Calculated properties

Crystal & System & Functional & Remark & Energy of formation from the perovskites, 0.75 BaTiO$_{3}$ + 0.25 BaSnO$_{3}$ [meV per formula unit] \\
\hline
a (111) superlattice of perovskite BaTiO3 and BaSnO3 & 3 and 1 cation planes in turn, stress-free & r2SCAN+rVV10 & not checked against measurements & 8.4 \\